DFT results

We ran DFT (LDA) on a (110)-oriented surface of sellaite (magnesium difluoride) (film 16.4 angstroms in thickness) (remark: doubtful: it includes the strain energy of another functional's geometry) and found that its specific surface energy is 0.84 J/m^2.
We ran r2SCAN+rVV10 on Pt substituting for Ir in TaMnIr2 in P4/mmm (1 in 16) and found that its density of states N(E) averaged over approximately E_F ± 0.4 eV is 0.566 states/eV per atom, its spin polarization around the Fermi energy is -25.20 %, its total magnetization of the cell is 28.7 Bohr magnetons and its max. atomic spin moment m_s is 3.693 Bohr magnetons.
We ran r2SCAN+SOC on H substituting for O in scheelite-type SrMoO4 in I41/a (12.5% H) and found that its total magnetization of the cell is 0.998 Bohr magnetons and its largest orbital moment magnitude on any atom is 0.016 Bohr magnetons.
We ran DFT (LDA) on InGaS2 in C2/m (remark: doubtful: it includes the strain energy of another functional's geometry) and found that its alloy formation enthalpy from the R-3m parent compounds GaS and InS is 10.94 meV per atom.
We ran r2SCAN-L on V5Ni in Cmmm and found that its density of states N(E) averaged over approximately E_F ± 0.4 eV is 1.228 states/eV per atom.
When a BaPd2Au(11-20) slab in R-3m (film 4.6 angstroms in thickness) is calculated with DFT-HSE06, the theoretical band gap E_g is 0.00 eV.
We ran rev-vdW-DF2 on Ag2BiF8 in C2/m and found that its mean separation ⟨d⟩ between silver and its 4 closest neighbors is 2.042 angstrom.
When the point defect Sb_Ge in BaAu3Ge in C2/m (site fraction 1/6) is calculated with DFT-r2SCAN, the density of states N(E) averaged over approximately E_F ± 0.4 eV is 0.371 states/eV per atom.
We ran HSE12s on the neutral point defect B_i in V2Pt3 in I4/mmm (25 atoms per supercell) and found that its density of states N(E) averaged over approximately E_F ± 0.4 eV is 0.530 states/eV per atom.
We ran r2SCAN+SOC on Cd substituting for Mg in MgLa2CBi in P4/mmm (1 in 6) (remark: doubtful: it includes the strain energy of another functional's geometry) and found that its substitution energy is 0.35 eV.
When a (100) film of RuIr2Co (~8 Å thick ({110} of the parent tetragonal lattice), outermost Ru replaced by Pt) is calculated with DFT-r2SCAN, the density of states N(E) averaged over approximately E_F ± 0.2 eV is 0.971 states/eV per atom, the spin polarization around the Fermi energy is -13.56 % and the max. atomic spin moment m_s is 2.057 Bohr magnetons.
We ran DFT-PBEsol on the point defect Cd_Ca in tetragonal calcium disilicide (site fraction 1/18) and found that its density of states N(E) averaged over approximately E_F ± 0.4 eV is 0.301 states/eV per atom.
We ran DFT-PBEsol on the neutral point defect Va_Si (site 2 of 3) in elemental silicon in C2/m (relative to the pure elements, supercell of 54 atoms) (remark: doubtful) and found that its energy of formation is 3.45 eV.
We ran DFT-r2SCAN on Se substituting for O (5-fold site) in Mg6ZrO8 in Fm-3m (1 in 32) and found that its substitution energy is 4.92 eV.
We ran HSE12s on Sn substituting for Fe in AgFeF4 in Cmcm (1 in 6) (remark: not the ground state) and found that its theoretical largest gap near E_F is 2.062 eV, its theoretical electronic gap between occupied and empty levels is 1.818 eV, its total magnetization of the cell is 24 Bohr magnetons and its max. atomic spin moment m_s is 4.323 Bohr magnetons.
We ran DFT-r2SCAN on a Fe10Si(100) slab in C2/m (film 9.9 angstroms in thickness) and found that its magnetic moment is 2.47 Bohr magnetons per atom.